Computed values

V5Cr4Mn [P4/mmm] / r2SCAN meta-GGA / mean spins with what they induce (Mn): 2.1 μB
Na2NiRh3F12 [R-3m, no. 166] / r2SCAN meta-GGA / mean spins with what they induce (Ni): 1 μB